Calculated properties

compound; space group; functional; result
ThMgZn; P-62m; r²SCAN; "thorium 6d density of states at the Fermi energy per eV per thorium atom 0.87; thorium 5f density of states at the Fermi energy per eV per thorium atom 0.22; zinc 3d density of states at the Fermi energy per eV per zinc atom 0.011"
Mn3Ga2Al; Cmmm, no. 65; r²SCAN; "manganese 3d density of states at the Fermi energy per eV per manganese atom 0.41; gallium 4s density of states at the Fermi energy per eV per gallium atom 0.007; gallium 4p density of states at the Fermi energy per eV per gallium atom 0.20; aluminum 3p density of states at the Fermi energy per eV per aluminum atom 0.21"
SrCu4Al4; I4/m, no. 87; r²SCAN; "strontium 4d density of states at the Fermi energy per eV per strontium atom 0.31; copper 3d density of states at the Fermi energy per eV per copper atom 0.034; aluminum 3p density of states at the Fermi energy per eV per aluminum atom 0.17"
CaIrInSn; C2/m; r²SCAN; "calcium 3d density of states at the Fermi energy per eV per calcium atom 0.26; iridium 5d density of states at the Fermi energy per eV per iridium atom 0.44; indium 5s density of states at the Fermi energy per eV per indium atom 0.036; indium 5p density of states at the Fermi energy per eV per indium atom 0.36; tin 5s density of states at the Fermi energy per eV per tin atom 0.036; tin 5p density of states at the Fermi energy per eV per tin atom 0.36"
LaMg2Ga2; P4/mmm, no. 123; r²SCAN; "lanthanum 5d density of states at the Fermi energy per eV per lanthanum atom 1.01; lanthanum 4f density of states at the Fermi energy per eV per lanthanum atom 0.099; gallium 4s density of states at the Fermi energy per eV per gallium atom 0.052; gallium 4p density of states at the Fermi energy per eV per gallium atom 0.44"
La2RhPdP2; P-6m2, no. 187; r²SCAN; "lanthanum 5d density of states at the Fermi energy per eV per lanthanum atom 0.21; lanthanum 4f density of states at the Fermi energy per eV per lanthanum atom 0.046; rhodium 4d density of states at the Fermi energy per eV per rhodium atom 0.32; palladium 4d density of states at the Fermi energy per eV per palladium atom 0.17; phosphorus 3p density of states at the Fermi energy per eV per phosphorus atom 0.23"
RuAu2Zn5; I4/mmm, no. 139; r²SCAN; "ruthenium 4d density of states at the Fermi energy per eV per ruthenium atom 0.92; gold 5d density of states at the Fermi energy per eV per gold atom 0.070; zinc 3d density of states at the Fermi energy per eV per zinc atom 0.008"
AgZnAl; P3m1; r²SCAN; "silver 4d density of states at the Fermi energy per eV per silver atom 0.035; zinc 3d density of states at the Fermi energy per eV per zinc atom 0.004; aluminum 3p density of states at the Fermi energy per eV per aluminum atom 0.25"
YSc2Pd9; P4/mmm, no. 123; r²SCAN; "yttrium 4d density of states at the Fermi energy per eV per yttrium atom 0.39; scandium 3d density of states at the Fermi energy per eV per scandium atom 0.35; palladium 4d density of states at the Fermi energy per eV per palladium atom 0.41"
CaLaRhCu; Amm2, no. 38; r²SCAN; "calcium 3d density of states at the Fermi energy per eV per calcium atom 0.30; lanthanum 5d density of states at the Fermi energy per eV per lanthanum atom 0.76; lanthanum 4f density of states at the Fermi energy per eV per lanthanum atom 0.065; rhodium 4d density of states at the Fermi energy per eV per rhodium atom 0.32; copper 3d density of states at the Fermi energy per eV per copper atom 0.054"
Zr3RhAl3; Cmcm, no. 63; r²SCAN; "zirconium 4d density of states at the Fermi energy per eV per zirconium atom 0.99; rhodium 4d density of states at the Fermi energy per eV per rhodium atom 0.47; aluminum 3p density of states at the Fermi energy per eV per aluminum atom 0.24"
BaMgCu2Si2; P-3m1, no. 164; r²SCAN; "barium 5d density of states at the Fermi energy per eV per barium atom 0.74; copper 3d density of states at the Fermi energy per eV per copper atom 0.15; silicon 3p density of states at the Fermi energy per eV per silicon atom 0.74"
CaY4Rh5; P4/mmm, no. 123; r²SCAN; "calcium 3d density of states at the Fermi energy per eV per calcium atom 0.18; yttrium 4d density of states at the Fermi energy per eV per yttrium atom 0.29; rhodium 4d density of states at the Fermi energy per eV per rhodium atom 0.31"
Sc5SbSe4; Immm, no. 71; r²SCAN; "scandium 3d density of states at the Fermi energy per eV per scandium atom 0.99; antimony 5s density of states at the Fermi energy per eV per antimony atom 0.006; antimony 5p density of states at the Fermi energy per eV per antimony atom 0.10; selenium 4p density of states at the Fermi energy per eV per selenium atom 0.064"
Sc3Ni8In; R3m, no. 160; r²SCAN; "scandium 3d density of states at the Fermi energy per eV per scandium atom 0.53; nickel 3d density of states at the Fermi energy per eV per nickel atom 0.74; indium 5s density of states at the Fermi energy per eV per indium atom 0.061; indium 5p density of states at the Fermi energy per eV per indium atom 0.56"
Gd5Si4; Pnma, no. 62; r²SCAN; "gadolinium 5d density of states at the Fermi energy per eV per gadolinium atom 0.51; gadolinium 4f density of states at the Fermi energy per eV per gadolinium atom 0.002; silicon 3p density of states at the Fermi energy per eV per silicon atom 0.088"
Sr2AuGa; P2_1/m, no. 11; r²SCAN; "strontium 4d density of states at the Fermi energy per eV per strontium atom 0.50; gold 5d density of states at the Fermi energy per eV per gold atom 0.091; gallium 4s density of states at the Fermi energy per eV per gallium atom 0.024; gallium 4p density of states at the Fermi energy per eV per gallium atom 1.15"
MnNi2; Pnma, no. 62; r²SCAN; "manganese 3d density of states at the Fermi energy per eV per manganese atom 0.27; nickel 3d density of states at the Fermi energy per eV per nickel atom 0.57"
Bi3SbTe2; C2/c; r2SCAN+rVV10; "bismuth 6s density of states at the Fermi energy per eV per bismuth atom 0.014; bismuth 6p density of states at the Fermi energy per eV per bismuth atom 0.96; antimony 5s density of states at the Fermi energy per eV per antimony atom 0.11; antimony 5p density of states at the Fermi energy per eV per antimony atom 0.16; tellurium 5s density of states at the Fermi energy per eV per tellurium atom 0.077; tellurium 5p density of states at the Fermi energy per eV per tellurium atom 0.21"
RhPd4In5; P4/mmm, no. 123; r²SCAN; "rhodium 4d density of states at the Fermi energy per eV per rhodium atom 0.85; palladium 4d density of states at the Fermi energy per eV per palladium atom 0.21; indium 5s density of states at the Fermi energy per eV per indium atom 0.069; indium 5p density of states at the Fermi energy per eV per indium atom 0.31"
V5Ru6Pd; Immm, no. 71; r²SCAN; "vanadium 3d density of states at the Fermi energy per eV per vanadium atom 0.90; ruthenium 4d density of states at the Fermi energy per eV per ruthenium atom 0.51; palladium 4d density of states at the Fermi energy per eV per palladium atom 0.40"
WMn2Ni9; P4/mmm, no. 123; r²SCAN; "tungsten 5d density of states at the Fermi energy per eV per tungsten atom 0.68; manganese 3d density of states at the Fermi energy per eV per manganese atom 0.11; nickel 3d density of states at the Fermi energy per eV per nickel atom 0.55"
SrMg; Cmcm, no. 63; r²SCAN; strontium 4d density of states at the Fermi energy per eV per strontium atom 1.23
Pt5Cu2Au; Pbam; r²SCAN; "platinum 5d density of states at the Fermi energy per eV per platinum atom 1.05; copper 3d density of states at the Fermi energy per eV per copper atom 0.28; gold 5d density of states at the Fermi energy per eV per gold atom 0.42"
Y5GeSe4; I4/m, no. 87; r²SCAN; "yttrium 4d density of states at the Fermi energy per eV per yttrium atom 0.65; germanium 4s density of states at the Fermi energy per eV per germanium atom 0.005; germanium 4p density of states at the Fermi energy per eV per germanium atom 0.13; selenium 4p density of states at the Fermi energy per eV per selenium atom 0.070"
SrLa4Se5; I4/mmm; r2SCAN+rVV10; "strontium 4d density of states at the Fermi energy per eV per strontium atom 0.25; lanthanum 5d density of states at the Fermi energy per eV per lanthanum atom 0.88; lanthanum 4f density of states at the Fermi energy per eV per lanthanum atom 0.21; selenium 4p density of states at the Fermi energy per eV per selenium atom 0.060"
YCuAu4Ga2; R-3m, no. 166; r²SCAN; "yttrium 4d density of states at the Fermi energy per eV per yttrium atom 0.55; copper 3d density of states at the Fermi energy per eV per copper atom 0.099; gold 5d density of states at the Fermi energy per eV per gold atom 0.087; gallium 4s density of states at the Fermi energy per eV per gallium atom 0.093; gallium 4p density of states at the Fermi energy per eV per gallium atom 0.40"
WNi2Rh3; Cmmm; r²SCAN; "tungsten 5d density of states at the Fermi energy per eV per tungsten atom 0.64; nickel 3d density of states at the Fermi energy per eV per nickel atom 0.77; rhodium 4d density of states at the Fermi energy per eV per rhodium atom 0.67"
SrPd4Ga2; P4_2/mnm, no. 136; r²SCAN; "strontium 4d density of states at the Fermi energy per eV per strontium atom 0.38; palladium 4d density of states at the Fermi energy per eV per palladium atom 0.24; gallium 4s density of states at the Fermi energy per eV per gallium atom 0.092; gallium 4p density of states at the Fermi energy per eV per gallium atom 0.54"
Pd8InSn2; C2/m; r²SCAN; "palladium 4d density of states at the Fermi energy per eV per palladium atom 0.32; indium 5s density of states at the Fermi energy per eV per indium atom 0.099; indium 5p density of states at the Fermi energy per eV per indium atom 0.37; tin 5s density of states at the Fermi energy per eV per tin atom 0.13; tin 5p density of states at the Fermi energy per eV per tin atom 0.41"
Sc4Ni2RhAu; R-3m, no. 166; r²SCAN; "scandium 3d density of states at the Fermi energy per eV per scandium atom 0.55; nickel 3d density of states at the Fermi energy per eV per nickel atom 0.49; rhodium 4d density of states at the Fermi energy per eV per rhodium atom 0.25; gold 5d density of states at the Fermi energy per eV per gold atom 0.11"
La3Cu4In2; C2/m, no. 12; r²SCAN; "lanthanum 5d density of states at the Fermi energy per eV per lanthanum atom 1.05; lanthanum 4f density of states at the Fermi energy per eV per lanthanum atom 0.10; copper 3d density of states at the Fermi energy per eV per copper atom 0.087; indium 5s density of states at the Fermi energy per eV per indium atom 0.035; indium 5p density of states at the Fermi energy per eV per indium atom 0.62"